PBEsol gives GaVC2 (Cm) (+4.5% biaxial strain in the (001) plane) an energy relative to the unstrained cell of 37.95 meV/atom and a mean in-plane stress, positive in tension of 11.12 GPa.
Stillinger-Weber (force field) gives Cd3S2Se (P3m1, trigonal) (+2% strain along [0001], no Poisson relaxation) an energy relative to the unstrained cell of 3.785 meV/atom and a uniaxial stress, positive in tension of 2.278 GPa.
rigid-ion Morse (force field) predicts that ordered Sn0.5Si0.5O2 (Cmmm, orthorhombic) ((001) biaxial strain, ε = -1.5%) has an energy relative to the unstrained cell of 7.099 meV/atom and a mean in-plane stress, positive in tension of -7.676 GPa.
LDA gives As3In5N2 (C2, monoclinic) ((001) biaxial strain, ε = -1.5%) an energy relative to the unstrained cell of 3.872 meV/atom and a mean in-plane stress, positive in tension of -1.924 GPa.